Calculated properties

When a neutral O vacancy (5-fold site) in YNiO3 (space group Pnma) (40-atom cell) is calculated with DFT-PBE, the maximum atomic displacement in the host lattice is 0.149 Å.

When a neutral C interstitial in Nb₂CSn MAX phase (space group P6₃/mmc) (32 atoms/cell) is calculated with DFT-PBEsol, the maximum atomic displacement in the host lattice is 0.210 Å.

When a neutral N interstitial in rhombohedral Sb (space group R-3m) (32-atom cell) is calculated with DFT-PBE, the maximum atomic displacement in the host lattice is 0.743 Å.

We ran DFT-PBEsol on a neutral Li interstitial in Al4SbPAs2 (space group Pm) (32-atom cell) and found that its maximum atomic displacement in the host lattice is 0.153 Å.